Simulation summary

DFT-HSE06 predicts that an As dangling bond (backed by three Ga) with added OH near the interface of HfO2 on GaAs(110) (1.1 Å into the GaAs from interface 2, the lower (110) face of GaAs against HfO2) (remark: one site in one model; a lower structure may be missing; the passivant doesn't stay bonded at the defect; the defect moves or rebonds away from this site; its depth differs with its charge; this method missed its lab check) has a defect transition level (-1/-2) above EV of GaAs of 0.28 eV. LAK on r²SCAN geometries gives an O atom (bonded to 2 In and 2 Ga at 1.84 to 2.64 Å) in amorphous oxide with a metal composition of In:Ga:Zn = 3:1:1 (defect-free, quenched sample 8) (remark: such values missed their lab check; a learned potential made the glass) a ¹⁷O quadrupole coupling constant (C_Q) of 4.43 MHz. DFT-PBEsol predicts that HfO2:C in the monoclinic P21/c phase, C on 1.56% of the anion sublattice, compensating V_O on 1.56% of sites (stress-free, Hf32CO62 cell) (remark: not checked against measurements) has a mean optical dielectric constant of 5.07. r²SCAN+rVV10 gives a shorted capacitor of tetragonal (P4mm) BaTiO3 (001) between Pt(001) electrodes (17 cation planes thick, ending in TiO2, fcc Pt strained to fit the film, abrupt single-domain model, with Hf in place of all the outermost cations at its top interface, polarized toward the top interface) (remark: not checked against measurements; carriers spilled into the film in r2SCAN+rVV10, so barriers and fields reflect a pinned band edge, not the interface in the reference capacitor) a shift in the top-electrode electron injection barrier, referenced to the stoichiometric interface of 0.92 eV. DFT-r2SCAN predicts that an O atom (neighbours Ga at 1.89 Å (which has 5 O), Zn at 1.90 Å (4 O), Zn at 1.91 Å (5 O); 3.95 Å from the defect) at an O vacancy (charge 0; the missing O was bonded to 1 In and 3 Zn; nearest metals Zn at 1.5 Å, In at 1.9 Å, Zn at 2.3 Å, Zn at 2.5 Å and Zn at 3.7 Å) in amorphous In-Ga-Zn oxide (In:Ga:Zn = 2:1:2) (remark: such values missed their lab check; a learned potential made the glass) has a ¹⁷O quadrupole coupling constant (C_Q) of 3.92 MHz and a ηQ of 0.35. r²SCAN+rVV10 gives polar o-ZrO2 with 3.12% of the cations replaced by Zn and 1.56% of the O sites left vacant as compensation ((111) film at 0% biaxial strain, one quasi-random Zr31ZnO63 cell, uniform polarization reversal through the tetragonal structure) (remark: this method missed its lab check; real films switch at far lower fields) an ideal coercive field from the steepest point of the switching energy profile, forward of 8.5 MV/cm and an intrinsic coercive field from the maximum slope of the switching path, backward of 6.8 MV/cm. DFT-PBEsol predicts that the band of the O-C stretch of CH3 bonded to O (one mode per cell) at the reacting site before the step OMe* → H2C=O* + H* (earlier: OMe is adsorbed alone) on clean Ru(0001) surface (1.0 nm² cell) has an average bond length for the stretching mode of 1.430 Å. rev-vdW-DF2 gives F adsorbed on Si-terminated ZrSi2(021) (axes c < a < b, the most weakly bound atom of an adsorbed layer of 9.8 F atoms/nm² (6 per cell), with the others left on the surface, most stable site) a vibrational wavenumber of F in the frozen host (lowest of its three modes) of 150 cm^-1, a F vibrational frequency (second highest of three modes, frozen lattice) of 190 cm^-1 and a largest of the three fluorine vibration frequencies in the rigid-lattice approximation of 479 cm^-1. HSE06-D3//r²SCAN+rVV10 predicts that ZnEt2 adsorbed on Ge(100)-(2×1), with one SH and one H on each dimer, and every SH on the same side of the row (coverage 0.78 per nm², intact) (remark: not checked against measurements; at best metastable, as a reacted form is lower in r2SCAN+rVV10) has an Ead (negative values indicate attraction to the surface) of -0.73 eV. DFT-HSE06 predicts that a Na_Mg-Ti_Mg pair in MgO (charge 0, spin 1/2, about Cs symmetry, nucleus: O with 4 Mg at 2.02 to 2.15 Å, 1 Ti at 2.05 Å and 1 Na at 2.23 Å, 2.05 Å from the atom with the most spin) has a smallest-magnitude principal value of the ¹⁷O hyperfine tensor of 4.99 MHz, an oxygen-17 hyperfine interaction tensor eigenvalue with the middle absolute value of 5.95 MHz, a principal component of A(¹⁷O) with the largest absolute value of -6.71 MHz and a core-polarization contribution to the ¹⁷O isotropic hyperfine coupling constant of 1.68 MHz. transition-state theory on RPBE//r²SCAN+rVV10 gives the etch step (*N)Si(OH)3 + H2O(g) + H2O(g) → *NH + H2O(g) + Si(OH)4(g) (H2O breaking the last Si-N back bond, with a second H2O as the proton's relay; once the site has reacted with 2 H2O) on β-Si3N4(0001) with surface group densities of 6.0 nm⁻² for NH2 and 6.0 nm⁻² for NH (1.50 nm² cell) (remark: r2SCAN+rVV10 missed its lab check on barriers) a log10(k/s⁻¹) for barrier crossing from the adsorbed state at 25 °C of -20.3, a log10(k/s⁻¹) for barrier crossing from the adsorbed state at 250 °C of -6.1 and a log10(k/s⁻¹) for barrier crossing from the adsorbed state at 600 °C of 1.5. PBEsol ΔSCF on r²SCAN geometries gives a F_O-V_Al pair in rhombohedral perovskite AlLaO3 (charge -2, atom: F with 1 Al at 1.87 Å and 4 La at 2.53 to 2.78 Å, part of the defect) (remark: such values missed their lab check, which had only other elements) a F 1s XPS chemical shift vs. F on the O site (q = +1) of -1.02 eV. DFT-HSE06 predicts that an As_B-Si_B pair in zinc blende BAs (in its lowest form at each charge) (remark: the pair may not be bound; not checked against measurements) has an ε(+1/0) − E_VBM at ΔV/V = -1.5% (hydrostatic) of 1.382 eV, an ε(+1/0) − E_VBM at ΔV/V = +1.5% (hydrostatic) of 1.425 eV and a Fermi level above EV at which the stable charge state changes between +1 and 0, for the lowest-energy defect orientation at -1% strain under uniaxial stress along [110] of 1.266 eV. rev-vdW-DF2 gives the reaction Al(C2H5)2(acac)* → Al(C2H5)2* + acac* on Al/Cu-terminated θ-CuAl2(101) (acac: acetylacetonate) (remark: this method missed its lab check; the barrier may be far too high, as the path may not begin at the reactant's lowest pose; DFT didn't follow the whole path) an Ea from the adsorbed reactant of 0.76 eV and an ETS − E(gas-phase reactant) of -0.47 eV. ωB97X-D3(BJ) predicts that the reactant complex of the gas-phase ligand exchange Hf(N(CH3)2)4 + SiH2Cl2 → Hf(N(CH3)2)3Cl + SiH2ClN(CH3)2 (singlet) has a ΔS(298 K, 1 bar) relative to separated reactants of -218.4 J/(mol K), an additional inter-reactant Hf–Si bond distance of 2.93 Å, a Hf–Si Mayer BO (additional inter-reactant bond) of 0.19, an additional inter-reactant Hf–H bond distance of 2.06 Å, a Hf–H Mayer BO (additional inter-reactant bond) of 0.34 and a total Hirshfeld charge of the reactant 1 fragment of 0.14 e. DFT-r2SCAN predicts that F-doped cubic SrTiO3 (Pm-3m) with 4.17% of the O sites substituted (2.1×10²¹ cm⁻³) (periodic array of neutral dopants, at the undoped r2SCAN lattice, no spin-orbit coupling) (remark: not checked against measurements; forms that distort the whole host were lower) has an electron–dopant scattering potential (rms matrix element × cell volume) for states 0.80 Å⁻¹ apart and 0.09 eV from the band edge of 11 eV Å³. DD-r²SCAN predicts that a N_Si-Se_Si pair in Si (net spin 0 μB at charge +1 and 1 μB at charge 0) (remark: depends on the cell's size; such values missed their lab check) has a FWHM at 0 K of the luminescence from electron capture by a centre of charge +1 of 0.05 eV and a photoluminescence linewidth at 0 K for recombination of a valence-band hole with the defect in charge state 0 of 0.06 eV. optB88-vdW//rev-vdW-DF2 gives the reaction NiCp(NO)(g) + 1/3 Si3H8(g) → NiSi(s) + 2/3 CpH(g) + 1/6 CH2CHCCH(g) + CO(g) + NH3(g) (remark: this method missed its lab check, putting depositions too far uphill) a ΔE_elec of reaction of -2.48 eV, a reaction free energy ΔG(T = 200 °C, pi = 1 bar for each gas) of -3.39 eV, a reaction free energy ΔG(T = 300 °C, pi = 1 bar for each gas) of -3.61 eV and a reaction free energy ΔG(T = 400 °C, pi = 1 bar for each gas) of -3.82 eV. DFT-r2SCAN predicts that an In atom (bonded to 5 O and 1 H; to 5 O without the defect; 1.82 Å from the defect) at interstitial H (charge -1; as H on metal; nearest metals Zn at 1.7 Å, In at 1.8 Å, Ga at 2.8 Å, Ga at 2.9 Å and Ga at 3.4 Å) in amorphous oxide with a metal composition of In:Ga:Zn = 1:4:1 (remark: such values missed their lab check, which had only other elements; a learned potential made the glass; usually not the lowest form at this charge) has a ¹¹⁵In nuclear quadrupole coupling constant (C_Q) of -145 MHz and a ηQ of 0.77. rev-vdW-DF2 predicts that the transition state for diffusion of B into the ferromagnetic Ni(100) surface (1.8 B atoms/nm², between its most stable site up to 2.15 Å deep and that 2.15 to 4.3 Å deep) (remark: a whole plane shifted sideways, so it may depend on the slab's size; the saddle leads to a state with a displaced host atom) has a B local-mode frequency, lower of two normal to the migration path, host frozen of 488 cm^-1 and an upper transverse-mode frequency of boron in the rigid-lattice approximation of 726 cm^-1. r²SCAN+rVV10 predicts that Be and Ge co-doped wurtzite GaN (4.17% and 4.17% of cation sites, respectively) (stress-free, one quasi-random Ga44Be2Ge2N48 cell, single domain) has a clamped-ion term e33^(0) of -0.86 C/m², an ion-relaxation contribution to e33 of 1.60 C/m² and a frozen-ion elastic constant C33 of 470 GPa. r²SCAN+rVV10 on r²SCAN geometries predicts that Ag_i in a-SiN:H ([H] = 20 at.%) (charge -1, Fermi level at mid-gap, mean over cells' lowest sites) (remark: not checked against measurements; the glass is a bond-switching model) has a dissolution energy relative to bulk Ag of 1.77 eV and a solution energy referenced to the isolated Ag atom of -1.40 eV. ωB97X-D3(BJ) predicts that the reactant complex of the gas-phase protolysis ZrF4 + H2O2 → Zr(OOH)F3 + HF (singlet) has a d(H–F) for the bond formed by the reaction of 1.89 Å and a Mayer bond order of the H–F bond formed in the reaction of 0.04. G0W0@ωB97X-D3(BJ)//ωB97X-D3(BJ) predicts that gaseous SnH3(SMe) (name: trihydrido(methanethiolato)tin) (remark: not checked against measurements) has an EB of occupied level 2 (numbered from the HOMO, degenerate levels grouped) of 10.5 eV, an EB of occupied level 3 (numbered from the HOMO, degenerate levels grouped) of 11.9 eV, an EB of occupied level 4 (numbered from the HOMO, degenerate levels grouped) of 12.1 eV, an EB of occupied level 5 (numbered from the HOMO, degenerate levels grouped) of 12.9 eV, an EB of occupied level 6 (numbered from the HOMO, degenerate levels grouped) of 15.1 eV and an EB of occupied level 7 (numbered from the HOMO, degenerate levels grouped) of 17.0 eV. DFT (LDA) gives a coherent rutile TiO2/HfO2 multilayer with periodic (101) stacking (3 and 1 cation planes in turn, stress-free, space group P21/c, the ideal rutile cell's axes) (remark: not checked against measurements; the rutile cell can't hold a distortion that may lower it; functionals disagree on whether it's polar; undoped rutile TiO2 comes out much too soft) a P_ion (formal charges) of 0.0 μC cm⁻². RPBE//rev-vdW-DF2 gives SiHCl3 adsorbed on Si-terminated IrSi(011) (axes b < a < c) precovered with 7.6 Cl per nm² (1.57 nm² cell) (remark: the same calculation in rev-vdW-DF2 missed its lab check on clean surfaces) an adsorption energy, with more negative values meaning stronger binding of 0.18 eV and an adsorption energy relative to that on the clean surface (positive = destabilized) of -0.07 eV. DFT-r2SCAN gives Al substituting for Si at the 90° Si-core basal Shockley partial in SiC [P63mc, no. 186] (4H polytype, Burgers vector 1/3⟨1-100⟩, line along ⟨11-20⟩, glide plane (0001), core structure: glide set, with the single-period reconstruction, one defect per 12.3 Å of line) (remark: not checked against measurements) a charge transition level ε(+1/-1) at the dislocation core, relative to the bulk VBM of 0.99 eV. HSE06 + one-dimensional multiphonon theory predicts that vanadium (V, which isn't a vacancy) on Al's site in α-Al2O3 [R-3c] (net spin 1 μB at charge +1 and 2 μB at charge 0) (remark: from an extrapolated curve; depends on where the coupling is taken; such values missed their lab check badly, and real capture can be far faster) has a hole capture cross-section σp at 300 K via direct multiphonon emission, defect charge q = 0 before capture of 2.7e-19 cm², a hole capture cross-section σp at 150 K via direct multiphonon emission, defect charge q = 0 before capture of 2.7e-19 cm², a hole capture cross-section σp at 450 K via direct multiphonon emission, defect charge q = 0 before capture of 4.3e-19 cm², a hole trapping coefficient at 300 K via direct multiphonon emission, trap charge state 0 prior to capture of 2.1e-12 cm³/s and a local Arrhenius activation energy of the cross-section for capturing a hole at charge 0, near 300 K of 0.02 eV. RPBE//r²SCAN+rVV10 gives the reaction GaCl3(g) + NH2* → NH(GaCl2)* + HCl(g) (exchange with a surface group; the two bonds swap partners) at a surface In atom on otherwise unpassivated InN(10-10) surface (a neighbouring N bears H, 1.61 nm² cell) (remark: not checked against measurements; the surface rearranged as it relaxed) a precursor-state adsorption energy before reaction (negative = bound) of -2.02 eV and an overall reaction energy, from separated reactants to separated products of 0.94 eV. DFT-HSE06 gives the Lu_Hf defect in m-HfO2 (charge 0, spin 1/2, about C1 symmetry, nucleus: O with 2 Hf at 2.00 to 2.09 Å and 1 Lu at 2.14 Å, 2.86 Å from the atom with the most spin) (remark: a lower, rearranged state exists) a smallest-magnitude principal value of the ¹⁷O hyperfine tensor of -0.07 MHz, an oxygen-17 hyperfine interaction tensor eigenvalue with the middle absolute value of -0.18 MHz, a principal component of A(¹⁷O) with the largest absolute value of -12.8 MHz and a core-polarization contribution to the ¹⁷O isotropic hyperfine coupling constant of 3.37 MHz. r²SCAN+rVV10 predicts that a top Al atom (originally bonded to 6 F) carrying 1 NH2 (the surface has 1 F fewer) on six-coordinate site of α-AlF3(01-12) (1.92 nm² cell) has an atomic charge of Al from Bader analysis of 2.63 e, a Q_Bader(ligands, total) of -0.77 e, an outward displacement of the Al atom of 0.06 Å, a length of the shortest bond between Al and a surface atom of 1.86 Å and a CN of Al to the surface (remaining bonds, excluding ligands) of 4. r²SCAN molecular dynamics gives a lattice S atom given an initial recoil energy in WS2 (2H polytype, bonded to 3 W, 150-atom cell at 0 K, at r2SCAN+rVV10's lattice, kicked along [-1 0.24 0.76 0.03], 38° from pointing at a bonded neighbour, on a line that passes 0.9 Å from the S atom 3.0 Å ahead, one trajectory after a recoil of 20.6 eV) a PKA displacement at t = 4.07 fs of 0.45 Å, a PKA displacement at t = 5.13 fs of 0.56 Å, a PKA displacement at t = 8.5 fs of 0.89 Å, a PKA displacement at t = 12.44 fs of 1.21 Å, a PKA displacement at t = 18.28 fs of 1.59 Å and a PKA displacement at t = 27.07 fs of 2.10 Å.